Q: What does r²SCAN give for Zr6PdZn5 (Immm)?
A: The elastic modulus c44 is 57.4 GPa, the elastic modulus c55 is 20.6 GPa and the elastic modulus c66 is 57.2 GPa.

Task: estimate the r²SCAN result for SrZn13 (Fm-3c).
Answer: number of 3d electrons per zinc atom in filled states 10 and occupied Zn 3d band centre relative to EF -8.08 eV

Q: What does r²SCAN+rVV10 give for tetragonal La2AsSe (I4_1/amd)?
A: The plasma energy is 4.13 eV, the root mean square (RMS) electron velocity on the Fermi surface is 6.97 ×10⁵ m/s, the ρ0 × λ is 20.7 ×10⁻¹⁶ Ω m², the lowest free-carrier plasma energy is 3.95 eV, the plasma frequency along the direction where it is highest is 4.22 eV and the figure of merit ρλ along the optimal transport axis is 20.0 ×10⁻¹⁶ Ω m².

Q: What does r²SCAN+rVV10 give for monoclinic Na3Pb2PaTe6 (C2/m)?
A: The calculated lowest direct bandgap including spin-orbit interaction is 0.96 eV.

Q: What does r²SCAN give for Ca2Pt2Cd (Immm)?
A: The ε2 at 0.5 eV excluding the intraband (Drude) term is 20, the ε2 at 0.75 eV excluding the intraband (Drude) term is 21, the ε2 at 1 eV excluding the intraband (Drude) term is 20, the ε2 at 1.25 eV excluding the intraband (Drude) term is 12, the ε2 at 1.5 eV excluding the intraband (Drude) term is 9.9 and the ε2 at 2 eV excluding the intraband (Drude) term is 12.

Q: What does r²SCAN+U give for SrPb2CrF8 (P-1)?
A: The formation energy is -3.00 eV/atom.

Q: What does r²SCAN give for orthorhombic Sc2Mo4Al3C3 (Cmcm)?
A: The V/N is 14.2 Å³/atom.

Task: estimate the r²SCAN+U result for monoclinic LiFeMoO4Cl (P2_1/m).
Answer: energy separation to the next valence band of the same spin 0.00 eV

Task: estimate the r²SCAN result for tetragonal La2Au4ZnSi3 (P-4m2).
Answer: plasma energy 4.52 eV, root mean square (RMS) electron velocity on the Fermi surface 6.38 ×10⁵ m/s, ρ0 × λ 16.7 ×10⁻¹⁶ Ω m², lowest free-carrier plasma energy 3.72 eV, plasma frequency along the direction where it is highest 4.87 eV and figure of merit ρλ along the optimal transport axis 14.1 ×10⁻¹⁶ Ω m²

Q: What does r²SCAN shifted to the HSE06 gap give for CaAgVO4 (Pnma)?
A: The index of refraction for a-polarized light (589 nm) is 2.19, the refractive index for 589 nm light polarised parallel to the b-axis is 2.03 and the refractive index along the c axis at 589 nm is 2.08.

Q: What does r²SCAN give for tetragonal NbPd12Sn3 (P4/mmm)?
A: The average Bader volume per Nb atom is 12.7 Å3, the average Bader volume per Pd atom is 16.1 Å3 and the average Bader volume per Sn atom is 15.7 Å3.

Q: What does r²SCAN+U shifted to the HSE06 gap give for NaCeP2O7 (Pnma)?
A: The index of refraction for a-polarized light (589 nm) is 1.61, the refractive index for 589 nm light polarised parallel to the b-axis is 1.62 and the refractive index along the c axis at 589 nm is 1.61.

Q: What does r²SCAN give for tetragonal Ra2Mn3Bi2O2 (I4/mmm)?
A: The calculated SOC-corrected band gap is 0.00 eV.

Task: estimate the r²SCAN result for orthorhombic Au5Zn4 (Immm).
Answer: mean atoms-in-molecules (AIM) charge on Au -0.45 e and mean atoms-in-molecules (AIM) charge on Zn 0.57 e

Q: What does r²SCAN shifted to the HSE06 gap give for Na2PdSe2 (Immm)?
A: The calculated energy difference ΔE (absorption onset minus band gap) is 0.92 eV, the energy at which direct absorption first reaches 10 per micrometre is 2.05 eV and the η_max of an ideal 0.5 μm thick solar cell (direct transitions only) is 10.9 %.

Task: estimate the r²SCAN result for triclinic Zr6AgO (P-1).
Answer: spectral width of the indefinite-permittivity range 0.00 eV and ⟨ε2^inter⟩ (800–2500 nm) 40